Calculated properties

crystal, space group, case, functional, theoretical photon energy of the first bright exciton (counted from G0W0's gap) [eV]
BaW2O6, C2/m, gap: G0W0, "the Bethe-Salpeter equation (on r2SCAN's bands, from G0W0's gap)", 2.15